Computed values

r2SCAN meta-GGA gives β-RbCuC$_2$ an energy separation between the two highest valence bands of 0.00 eV. r2SCAN meta-GGA gives Al$_2$Sn(BO$_3$)$_2$F$_2$ (No. 141) an energy separation between the two highest valence bands of 0.00 eV.